Calculated properties

Ru(0001) surface covered by a quarter monolayer of oxygen on hcp sites in a (2×2) pattern, reaction Hf(NMe2)4 → C8H23HfN4* + H* (by C-H scission, on the surface's metal atoms; Hf(NMe2)4 = tetrakis(dimethylamido)hafnium) at a full inhibitor layer of aniline (bound by aniline → C6H6N* + ½ H2; 4.0 per nm²), less one molecule per cell,, surface cell area 1.76 nm², p = 10 Pa by transition-state theory on rev-vdW-DF2//r2SCAN+rVV10 (remark: not checked against measurements; with estimated vibrations) → Arrhenius activation energy of the surface reaction starting from the adsorbed state at 250 °C 0.86 eV, log10 of the rate constant from the adsorbed state in s⁻¹ at 250 °C 1.5, log kb (base 10, backward reaction, s⁻¹) at 250 °C 12.6, log10 of the reactive sticking probability at 250 °C -10.1
bare tetragonal W2N(001), of the β-Mo2N type, reaction Hf(NMe2)4 → C8H23HfN4* + H* (by C-H scission, on the surface's metal atoms; Hf(NMe2)4 = tetrakis(dimethylamido)hafnium), 1.46 nm² cell, gas at 10 Pa by transition-state theory on optB88-vdW//r2SCAN+rVV10 (remark: r2SCAN+rVV10 missed its lab check on sticking probabilities; its electronic state is in doubt; the slab has a lower form) → log10 of the site-normalized net reaction rate in s⁻¹ at 150 °C, with competing channels neglected 4.1, log10 of the site-normalized net reaction rate in s⁻¹ at 250 °C, with competing channels neglected 4.1, log10 of the site-normalized net reaction rate in s⁻¹ at 350 °C, with competing channels neglected 4.0, log10 of the site-normalized net reaction rate in s⁻¹ at 450 °C, with competing channels neglected 4.0
Mo(110) (clean surface), (tert-butylimido)tris(dimethylamido)tantalum adsorbed on a full inhibitor layer of (dimethylamino)trimethylsilane (bound by SiMe3(NMe2) → SiC5H14N* + ½ H2; 2.0 per nm²), A = 1.54 nm² per cell by r2SCAN+rVV10 → d_min(H_molecule–Mo_surface) 2.79 Å, height of the precursor Ta atom above the topmost heavy atom of the undisturbed layer 1.6 Å, net QTAIM (Bader) charge of the adsorbed species -0.05 e
pristine TiN(100), MoCl5 adsorbed on a full inhibitor layer of diethyl sulfide (bound by Et2S → C2H5S* + C2H5*; 2.2 per nm²), A = 1.78 nm² per cell by transition-state theory on r2SCAN+rVV10 (remark: not checked against measurements; with estimated vibrations) → Arrhenius activation energy for molecular desorption (400 °C) 3.54 eV, base-10 logarithm of the Arrhenius A factor for non-dissociative desorption in s⁻¹ at 400 °C 19.3, log10 of the rate coefficient for molecular desorption in s⁻¹ at 250 °C -14.8, log10 of the rate coefficient for molecular desorption in s⁻¹ at 400 °C -7.2, log10 of the rate coefficient for molecular desorption in s⁻¹ at 550 °C -2.4
amorphous HfO2 with 6.7 × 10¹⁴ F atoms/cm², reaction MoCl5 → MoCl4* + Cl* at a full inhibitor layer of butanethiol (bound by BuSH + F* → C4H9S* + HF; 4.2 per nm²), less one molecule per cell,, A = 1.19 nm² per cell by rev-vdW-DF2//r2SCAN+rVV10 (remark: not checked against measurements; in the adsorbed product the ligand only bridges to the surface; one patch of a glass that a learned potential made; the slab has a lower form) → adsorbed-product state energy with respect to the isolated reactants -0.26 eV
Pt(111) (clean surface), reaction Ru(acac)2(CO)2 → C12H13O6Ru* + H* (by C-H scission; Ru(acac)2(CO)2 = bis(acetylacetonato)dicarbonylruthenium), surface cell area 1.67 nm², p = 10 Pa by transition-state theory on rev-vdW-DF2//r2SCAN+rVV10 (remark: this method missed its lab check on sticking probabilities; its electronic state is in doubt) → log10 of the reactive sticking probability at 250 °C 0.0
(2×1) oxygen-covered W(110) surface (½ ML in threefold sites), reaction Mo(CO)6 → Mo(CO)5* + CO*, A = 1.13 nm² per cell by rev-vdW-DF2//r2SCAN+rVV10 (remark: r2SCAN+rVV10 missed its lab check on barriers; a bond of the adsorbed molecule is much longer than in the gas) → activation barrier from the adsorbed state 0.27 eV
bare NiSi(010), in the setting Pnma, whose b is the shortest axis, reaction MoO2Cl2 → MoOCl2* + O* at a full inhibitor layer of aniline (bound by aniline → C6H6N* + H*; 2.7 per nm²), less one molecule per cell,, 1.13 nm² cell by rev-vdW-DF2//r2SCAN+rVV10 (remark: not checked against measurements; the slab has a lower form) → ETS relative to the separated reactants -1.73 eV, activation barrier from the adsorbed state 0.60 eV, ΔETS, inhibited minus uninhibited surface, each at its best site -0.09 eV, adsorbed-product state energy with respect to the isolated reactants -1.92 eV
Mo(cht)(CO)3-dosed a-Ta2O5, 4.7 OH/nm², i.e. Mo(cht)(CO)3 → Mo(cht)(CO)2* + CO, reaction Mo(cht)(CO)2* + H2 → Mo(cht)(CO)(H2)* + CO, surface cell area 1.27 nm², p = 10 Pa by transition-state theory on ωB97M-V//r2SCAN+rVV10 (remark: not checked against measurements; one patch of a glass that a learned potential made; the ligand could probably leave far faster unaided; the slab has a lower form; with estimated vibrations) → log10 of the rate constant from the adsorbed state in s⁻¹ at 250 °C 0.3
Si0.5Ge0.5(100)-(2×1), with one H on each dimer atom, reaction Si-H* + RuCp2 → Si-Ru(C5H5)* + CpH (with further changes of bonds; RuCp2 = bis(cyclopentadienyl)ruthenium), 1.22 nm² cell, gas at 10 Pa by transition-state theory on optB88-vdW//r2SCAN+rVV10 (remark: r2SCAN+rVV10 missed its lab check on sticking probabilities; one random arrangement of the alloy; other bonds change too) → log10 of the site-normalized net reaction rate in s⁻¹ at 150 °C, with competing channels neglected -11.8, log10 of the site-normalized net reaction rate in s⁻¹ at 250 °C, with competing channels neglected -9.5, log10 of the site-normalized net reaction rate in s⁻¹ at 350 °C, with competing channels neglected -7.9, log10 of the site-normalized net reaction rate in s⁻¹ at 450 °C, with competing channels neglected -6.7
disordered RuO2 on Ru(0001) with an OH density of 3.8 nm⁻² (ruthenium native-oxide model), reaction O-H* + Hf(NMe2)4 → O-Hf(NMe2)3* + HNMe2 (Hf(NMe2)4 = tetrakis(dimethylamido)hafnium) at a full inhibitor layer of bis(dimethylamino)dimethylsilane (bound by SiMe2(NMe2)2 + H* → SiC4H12N* + C2H7N; 1.9 per nm²), less one molecule per cell,, surface cell area 1.57 nm², p = 10 Pa by transition-state theory on rev-vdW-DF2//r2SCAN+rVV10 (remark: not checked against measurements; from a constrained structure, not a true saddle; its electronic state is in doubt; one patch of a glass that a learned potential made; the products lie above the transition state; with estimated vibrations) → log10 of the reactive sticking probability at 250 °C 0.0
Si(100)-(2×1), with one NH2 and one H on each dimer, and every NH2 on the same side of the row, reaction Si-H* + MoOCl4 → Si-MoOCl3* + HCl, 1.18 nm² cell by r2SCAN+rVV10 (remark: this method missed its lab check on barriers) → ETS relative to the separated reactants -0.44 eV
bare Cu(111), reaction HfCp(NMe2)3 → C11H22HfN3* + H* (by C-H scission; HfCp(NMe2)3 = (cyclopentadienyl)tris(dimethylamido)hafnium) at a full inhibitor layer of butyltrihydroxysilane (bound by Si(nBu)(OH)3 → SiC4H11O3* + ½ H2; 5.4 per nm²), 1.48 nm² cell by r2SCAN+rVV10 (remark: not checked against measurements; a surface atom is drawn up, over an unknown barrier; from a constrained structure, not a true saddle; the reference layer relaxed to a lower form) → ETS relative to the separated reactants 3.53 eV, activation barrier from the adsorbed state 4.11 eV, ΔETS, inhibited minus uninhibited surface, each at its best site 4.18 eV
a-SiO2 with a surface OH coverage of 4.1 per nm², reaction O-H* + GaMe3 → O-GaMe2* + CH4 (GaMe3 = trimethylgallium) at a full inhibitor layer of (dimethylamino)trimethylsilane (bound by SiMe3(NMe2) + H* → SiC3H9* + C2H7N; 2.8 per nm²), less one molecule per cell,, A = 1.45 nm² per cell by rev-vdW-DF2//r2SCAN+rVV10 (remark: not checked against measurements; one patch of a glass that a learned potential made; the slab has a lower form) → ETS relative to the separated reactants 0.40 eV, activation barrier from the adsorbed state 0.88 eV, ΔETS, inhibited minus uninhibited surface, each at its best site 0.72 eV, adsorbed-product state energy with respect to the isolated reactants -1.50 eV, E(separated products) − E(separated reactants) -1.31 eV
bare TaN(100) (cubic, distorted), reaction Hf(NMe2)4 → C8H23HfN4* + H* (by C-H scission, on the surface's metal atoms; Hf(NMe2)4 = tetrakis(dimethylamido)hafnium), A = 1.54 nm² per cell by rev-vdW-DF2//r2SCAN+rVV10 (remark: not checked against measurements; a structure isn't fully relaxed; its electronic state is in doubt; the ideal slab's distortion is peculiar to this cell) → adsorbed-product state energy with respect to the isolated reactants (with annealing of the surface) -3.88 eV
a-Al2O3 with a surface OH coverage of 7.2 per nm², reaction [C8H17O3P]H* + MoO2Cl2 → [C8H17O3P]MoO2Cl* + HCl at a full inhibitor layer of octylphosphonic acid (bound by OctPO3H2 → OctPO3H2*; 4.5 per nm²), less one molecule per cell,, surface cell area 1.11 nm², p = 10 Pa by transition-state theory on HSE06-D3(BJ)//r2SCAN+rVV10 (remark: not checked against measurements; a chelated product may be lower; from a constrained structure, not a true saddle; one patch of a glass that a learned potential made; the products lie above the transition state; the reference layer relaxed to a lower form; the slab has a lower form; with estimated vibrations) → log10 of the site-normalized net reaction rate in s⁻¹ at 250 °C, with competing channels neglected 0.9, log10 of the site-normalized net reaction rate in s⁻¹ at 400 °C, with competing channels neglected 1.0, log10 of the site-normalized net reaction rate in s⁻¹ at 550 °C, with competing channels neglected 1.0
La2O3(0001) (hexagonal, hydroxylated, 10.0 OH/nm²), reaction MoCl5 → MoCl4* + Cl* at a full inhibitor layer of butanethiol (bound by BuSH + OH* → C4H9S* + H2O; 5.8 per nm²), A = 1.20 nm² per cell by optB88-vdW//r2SCAN+rVV10 (remark: not checked against measurements; a structure isn't fully relaxed; a surface atom is drawn up, over an unknown barrier; from a constrained structure, not a true saddle; the slab has a lower form; the surface has many forms, and lower ones may exist) → ETS relative to the separated reactants 3.17 eV, activation barrier from the adsorbed state 3.82 eV, ΔETS, inhibited minus uninhibited surface, each at its best site 7.06 eV
amorphous MoO3 with an OH density of 4.1 nm⁻², as a model of native Mo oxide, MoO2Cl2 adsorbed on a full inhibitor layer of pyridine (bound by pyridine → C5H4N* + H*; 2.0 per nm²), less one molecule per cell,, surface cell area 1.46 nm², p = 10 Pa by transition-state theory on optB88-vdW//r2SCAN+rVV10 (remark: not checked against measurements; a better pose may have been missed; its electronic state is in doubt; one patch of a glass that a learned potential made; with estimated vibrations) → log10 of the equilibrium fractional coverage of the molecular (non-dissociated) precursor state at 400 °C, ignoring its reactions -5.3
OH-terminated wz-CoO(0001), 5.7 bridge-bonded OH per nm², a model for cobalt's native oxide, reaction [C5H7O2]* + MoO2Cl2 → Cl* + [C5H7O2]MoO2Cl* at a full inhibitor layer of acetylacetone (enol) (bound by Hacac + OH* → C5H7O2* + H2O; 2.8 per nm²), less one molecule per cell,, A = 1.40 nm² per cell by optB88-vdW//r2SCAN+rVV10 (remark: not checked against measurements; this method nearly closes the oxide's gap) → ETS relative to the separated reactants -1.54 eV, adsorbed-product state energy with respect to the isolated reactants -2.05 eV
germanium (100) surface, 2×1 dimer reconstruction, with one hydrogen atom on each dimer atom, MoO2Cl2 adsorbed, A = 1.28 nm² per cell by transition-state theory on HSE06-D3(BJ)//r2SCAN+rVV10 (remark: not checked against measurements) → Arrhenius activation energy for molecular desorption (250 °C) 0.56 eV, log10 of the rate coefficient for molecular desorption in s⁻¹ at 150 °C 9.7, log10 of the rate coefficient for molecular desorption in s⁻¹ at 250 °C 11.0, log10 of the rate coefficient for molecular desorption in s⁻¹ at 350 °C 11.9, log10 of the rate coefficient for molecular desorption in s⁻¹ at 450 °C 12.5
amorphous WO3 with 4.1 × 10¹⁴ OH/cm² (model of W native oxide), H2O adsorbed on a full inhibitor layer of trimethoxy(propyl)silane (bound by Si(nPr)(OMe)3 + H* → SiC5H13O2* + CH4O; 2.0 per nm²), A = 1.46 nm² per cell by rev-vdW-DF2//r2SCAN+rVV10 (remark: r2SCAN+rVV10 missed its lab check on layers' densities and losses; one patch of a glass that a learned potential made) → energy change on adsorption of the intact molecule (negative if bound) -0.30 eV
monoclinic ZrO2(-111), hydroxylated (4.5 bridging OH per nm²), reaction Si(nPr)(OMe)3 → Si(nPr)(OMe)2* + OMe* (with one of the surface's OH pulled off it and onto the Si; Si(nPr)(OMe)3 = trimethoxy(propyl)silane), surface cell area 1.33 nm², p = 10 Pa by transition-state theory on ωB97M-V//r2SCAN+rVV10 (remark: r2SCAN+rVV10 missed its lab check on sticking probabilities; a higher saddle may lie on the way; includes a rearrangement of the surface; with estimated vibrations) → log10 of the rate constant from the adsorbed state in s⁻¹ at 250 °C 7.1
Ir(111) (clean surface), reaction MoO2Cl2 → MoO2Cl* + Cl* at a full inhibitor layer of (dimethylamino)trimethylsilane (bound by SiMe3(NMe2) → SiC5H14N* + ½ H2; 1.9 per nm²), A = 1.59 nm² per cell by rev-vdW-DF2//r2SCAN+rVV10 (remark: not checked against measurements; from a constrained structure, not a true saddle; the inhibitors move aside, over an unknown barrier; the top may be a constrained point on the way into the layer) → ETS relative to the separated reactants -0.06 eV, ΔETS, inhibited minus uninhibited surface, each at its best site 1.76 eV
bare C54-TiSi2(001), reaction Ru(acac)3 → C15H20O6Ru* + H* (by C-H scission; Ru(acac)3 = tris(acetylacetonato)ruthenium), 1.57 nm² cell, gas at 10 Pa by transition-state theory on r2SCAN+rVV10 (remark: this method missed its lab check on sticking probabilities; crowded by its periodic images; other bonds change too; the adsorbed molecule has a nearly broken bond; the slab has a lower form) → Arrhenius activation energy of the surface reaction starting from the adsorbed state at 250 °C 0.95 eV, log10 of the first-order pre-exponential factor for reaction of the adsorbed species in s⁻¹ at 250 °C 12.9, log10 of the rate constant from the adsorbed state in s⁻¹ at 250 °C 3.7
amorphous Si2N2O (1.7 NH2/nm², 3.4 OH/nm², 3.4 NH/nm²), reaction N-H* + Ru(PhEt)(Et-chd) → N-Ru(PhEt)(Et-chd·H)* (Ru(PhEt)(Et-chd) = (1-ethyl-1,4-cyclohexadiene)(ethylbenzene)ruthenium), A = 1.18 nm² per cell by HSE06-D3(BJ)//r2SCAN+rVV10 (remark: not checked against measurements; its edge-sharing tetrahedra may be unusually reactive; one patch of a glass that a learned potential made; the slab has a lower form) → adsorbed-product state energy with respect to the isolated reactants 0.33 eV